MnPd8 (space group C2/m) was studied in r2SCAN, where its computed band gap E_g equals 0.00 eV.